- polar orthorhombic (Pca21) HfO2 with La on 12.5% of the cation sites and compensating vacancies on 3.12% of the O sites, (111) film at 0% biaxial strain, one quasi-random Hf28La4O62 cell, uniform polarization reversal with oxygen crossing the cation planes, through Pbcm: r2SCAN+rVV10 (remark: includes an atom's hop to another site) average displacement of the anions with respect to the cations 0.814 Å, mean effective charge of an anion over its switching displacement -2.02 e